DFT results

At the DFT-r2SCAN level, ScHfMn4 (F-43m) shows an elastic constant (C11) of 178 GPa, an elastic constant (C12) of 35.1 GPa and an elastic constant (C44) of 91.5 GPa.